PET-OMat-S (machine-learned potential) gives In₃Al₃P₃SbAs₂ (P31m) a bulk modulus K of 58 GPa.
DFT (LDA) predicts that Al₃P₂As (Imm2) has a bulk modulus K of 85 GPa.
GFN1-xTB (tight binding) gives Sn₃Si₂Ge (I-4m2) a bulk modulus K of 66 GPa.
DFT-PBEsol gives Ga₄AlPAs₄ (Imm2) a bulk modulus K of 73 GPa.
DFT-PBEsol gives Mg₃Zn₂CdTe₆ (magnesium zinc cadmium telluride) (P31m) a bulk modulus K of 41 GPa.
DFT-PBEsol gives TiSnS₄ (titanium tin sulfide) (Imma) a bulk modulus K of 42 GPa.
In the lab, Au (Fm-3m) shows a bulk modulus of 166 GPa (fcc). r²SCAN+D3(BJ) predicts that Au has a bulk modulus K of 167 GPa.
SevenNet-0+D3(BJ) (machine-learned potential) gives SnSi₃O₈ (P2) a bulk modulus K of 233 GPa.
DFT-PBE gives the Co-Cu compound CoCu₂ (Fm-3m) a bulk modulus K of 105 GPa.
DFT-PBE gives NbVP₂ (niobium vanadium phosphide) (Imm2) a bulk modulus K of 181 GPa.
DFT-PBEsol predicts that GeSb2Se2Te2 (R-3m) has a bulk modulus K of 57 GPa.
DFT-PBEsol gives the Ag-Pd compound AgPd₃ (Pm-3m) a bulk modulus K of 180 GPa.
DFT-PBEsol predicts that Ta2VC3 (Immm) has a bulk modulus K of 330 GPa.
DFT-PBE gives In2CS (R3m) a bulk modulus K of 63 GPa.
PET-OMAD-S (machine-learned potential) predicts that HfZr₂MoC₄ (hafnium zirconium molybdenum carbide) (Cm) has a bulk modulus K of 242 GPa.
DFT-PBE gives CsLaNF (R3m) a bulk modulus K of 49 GPa.
PET-OMat-S+D3(BJ) (machine-learned potential) gives CdHgBeZnS₄ (Cm) a bulk modulus K of 67 GPa.
MACE-MPA-0 (machine-learned potential) predicts that HfTa₂C₃ (hafnium tantalum carbide) (P-3m1) has a bulk modulus K of 353 GPa.
SevenNet-l3i5 (machine-learned potential) predicts that NbMoIr2Si2 (Pmc21) has a bulk modulus K of 221 GPa.
PET-OMat-S (machine-learned potential) predicts that ScNi₆C₂S₂ (Pm) has a bulk modulus K of 78 GPa.
PET-MAD-S 1.6 (machine-learned potential) gives SnGeSeTe (R3m) (remark: doubtful: it relaxed to a cell whose proportions differ from the given one's by over 8%) a bulk modulus K of 26 GPa.
DFT-PBEsol gives SnSiC₂ (P-4m2) a bulk modulus K of 175 GPa.
MACE-MPA-0 (machine-learned potential) predicts that TiWV₂Ge₈ (titanium tungsten vanadium germanide) (C222) has a bulk modulus K of 152 GPa.
MACE-MPA-0 (machine-learned potential) gives Pb4SOSeTe (P2/m) a bulk modulus K of 36 GPa.